First-principles data

Compound  Case  Theory  Remark  Onset of the O K-edge absorption (where the cross-section reaches 0.25 Mb) [eV]  Centroid of the O K-edge absorption (over 528 to 548 eV) [eV]  Peak energy of the O K-edge absorption (1st of 3 peaks) [eV]  Peak energy of the O K-edge absorption (2nd of 3 peaks) [eV]  Peak energy of the O K-edge absorption (3rd of 3 peaks) [eV]
a-InGaZnO₄ at a low density of 4.75 g/cm³  O atom (of a hydroxyl; neighbours Ga at 1.81 Å (which has 4 O), Zn at 1.96 Å (4 O); H at 1.034 Å; 1.03 Å from the defect) at interstitial H (charge +1; as a hydroxyl; nearest metals Ga at 2.2 Å, Zn at 2.3 Å, Zn at 2.4 Å, In at 3.1 Å and Ga at 3.1 Å), spectrum broadened by 1 eV, photon energies calibrated using the experimental ZnO peak  r2SCAN with a full core hole  such values missed their lab check; a learned potential made the glass; includes a lasting rearrangement of the glass  533.09  539.59  536.3  537.6  540.3